pristine Cu(111), surface Cu atom (bonded to 9 Cu, and to O of the adsorbate; 0.1 Å above the adsorbate-free surface's top heavy atom) beside intact adsorbed MeSO3H, θ = 1.14 nm⁻² by r2SCAN+rVV10 -> Cu-Cu bond length (min) 2.54 Å, length of the longest copper–copper bond 2.56 Å, length of the Cu-O bond to the adsorbed species 2.14 Å